DFT results

r2SCAN+rVV10 predicts that Sr(OH)F·H2O (space group Pmc2_1) has a total magnetic moment per atom of 0.00 μB/atom.

PBE predicts that Mn3FeP4 (space group R3) has a total magnetic moment per atom of 0.12 μB/atom.